Computed values

| formula | symmetry | case | theory | remark | result | measured |
|---|---|---|---|---|---|---|
| Mn7NiSn | P3m1 | - | DFT (r2SCAN) | - | net spin moment 0.00 μB per atom | - |
| wurtzite LiF | P63mc | - | DFT (r2SCAN) | - | volumetric mass density 2.19 g/cm^3; energy above the convex hull of competing phases 32 meV atom⁻¹; cohesive energy 4.37 eV atom⁻¹ | LiF (Fm-3m): density 2.639 g/cm³ (single crystal, 298 K), cohesive energy 849 kJ/mol (enthalpy of atomization) |
| Mn3Co2Si3 | P6_3/mcm | - | DFT (r2SCAN) | - | volumetric mass density 6.41 g/cm^3; energy above the convex hull of competing phases 57 meV atom⁻¹; cohesive energy 4.52 eV atom⁻¹; density of states at the Fermi energy 0.36 per eV per atom | - |
| Co2MnAl | Fm-3m | - | DFT (r2SCAN) | - | misfit strain for the best simple symmetry-preserving match to Ge(001) 0.2 % | - |
| Mn2Ni3Ge | I4/mmm | - | DFT (r2SCAN) | - | max. atomic moment 3.82 μB; J_s 1.50 T; magnitude of the spin polarization at the Fermi level 26 %; energy change from FM to the most stable non-FM ordering 10 meV per magnetic atom | - |
| La2Cu3Ni2O8 | I4/mmm | - | DFT (r2SCAN) | the magnetic order is undecided | max. atomic moment 1.69 μB; J_s 0.04 T; magnitude of the spin polarization at the Fermi level 47 %; energy change from FM to the most stable non-FM ordering -35 meV per magnetic atom | - |
| NaMn2GaO4 | I-42m | double counting: following, kelvin: 600 | PBEsol+DMFT at 600 K, paramagnetic | - | charge gap of the paramagnetic DMFT solution 2.8 eV; max. long-lived local moment m_z (DMFT, PM phase) 4.8 μB; largest DMFT instantaneous on-site magnetic moment (z component) 4.83 μB | - |
| Ba2YMn3O8 | P4/mmm | - | DFT (r2SCAN) | - | computed band-gap energy 0.00 eV | - |
| Mg4NCl5 | C2/c | - | r2SCAN+U | - | volumetric mass density 2.57 g/cm^3 | - |
| MnNi5Sb2 | P4/nmm | - | DFT (PBE) | - | formation enthalpy -0.14 eV atom⁻¹ | - |
| Hf2BP | P6_3/mmc | - | DFT (r2SCAN) | - | volumetric mass density 10.27 g/cm^3; energy above the convex hull of competing phases 122 meV atom⁻¹; cohesive energy 6.64 eV atom⁻¹; density of states at the Fermi energy 0.25 per eV per atom | - |
| Mn4PCl5 | I4_1/amd | - | r2SCAN+U | - | formation enthalpy -1.25 eV atom⁻¹ | - |